{"compound": "AgOsF6", "space_group": "R-3, No. 148", "method": "DFT (r2SCAN)", "energy of formation [eV per atom]": -1.86}
{"compound": "Na3BS3", "space_group": "P-62c, No. 190", "method": "DFT (PBE)", "energy of formation [eV per atom]": -0.93}
{"compound": "Ti2Mn4Pd2Au", "space_group": "I4/mmm, No. 139", "method": "DFT (r2SCAN)", "energy of formation [eV per atom]": -0.38}
{"compound": "BaCu2SiO4", "space_group": "I4/mcm", "method": "DFT (r2SCAN)", "energy of formation [eV per atom]": -2.15}
{"compound": "K2AlH5", "space_group": "P4/mmm, No. 123", "method": "hybrid DFT (HSE06)", "energy of formation [eV per atom]": -0.27}
{"compound": "Au3Tl2In", "space_group": "P6_3/mmc, No. 194", "method": "DFT (r2SCAN)", "energy of formation [eV per atom]": -0.06}
{"compound": "Li2Co2(SO4)3", "space_group": "I222, No. 23", "method": "r²SCAN+U", "energy of formation [eV per atom]": -1.71}
{"compound": "Y2Hf5O13", "space_group": "C2, No. 5", "method": "DFT (PBE)", "energy of formation [eV per atom]": -3.46}